Computed values

ωB97M-V//ωB97X-D3(BJ) run on gaseous BMe2(hfac), name: (hexafluoroacetylacetonato)dimethylborane (remark: not checked against measurements) finished: vertical IP = 9.83 eV, adiabatic ionization potential = 9.06 eV, vertical electron affinity (VEA) = 1.71 eV, adiabatic electron affinity EA_ad = 2.27 eV, vertical detachment energy (VDE) of the anion = 2.70 eV
PBEsol on r²SCAN+rVV10 geometries run on In/Nb-substituted SrTiO₃ in the perovskite structure (1 Ti-site In and 1 Ti-site Nb per 8 f.u.), most stable configuration found, fully relaxed, P1 symmetry, pseudocubic a ≤ b ≤ c (remark: this method missed its lab check) finished: ion-clamped dielectric constant in the a direction = 5.72, ε_∞ (E ∥ b) = 5.53, ε_∞ (E ∥ c) = 5.71
LAK on r²SCAN geometries run on Al-doped wurtzite CdSe (P6₃mc) with Al on 1.39% of the Cd sites (2.4×10²⁰ cm⁻³), periodic dopant array, charge state q = 0, cell fixed to the undoped r2SCAN+rVV10 lattice, no SOC (remark: the same calculation in HSE06 missed its lab check) finished: rigid-band blue shift of the absorption edge of the undoped host at the same electron density = 0.829 eV, rigid-band electron optical effective mass of the undoped host at equal carrier density = 0.269 mₑ, bare plasma frequency ω_p of the pristine host under rigid-band n-type doping to the same carrier density = 1.12 eV
G0W0@ωB97X-D3(BJ)//ωB97X-D3(BJ) run on gaseous GaCl2(AsH3), name: (arsine)dichlorogallium (remark: not checked against measurements) finished: vertical ionization energy from occupied level 1 (counted from the HOMO, degenerate levels as one) = 8.1 eV, vertical ionization energy from occupied level 2 (counted from the HOMO, degenerate levels as one) = 10.8 eV, vertical ionization energy from occupied level 3 (counted from the HOMO, degenerate levels as one) = 11.0 eV, vertical ionization energy from occupied level 4 (counted from the HOMO, degenerate levels as one) = 11.4 eV, vertical ionization energy from occupied level 5 (counted from the HOMO, degenerate levels as one) = 11.7 eV, vertical ionization energy from occupied level 6 (counted from the HOMO, degenerate levels as one) = 12.1 eV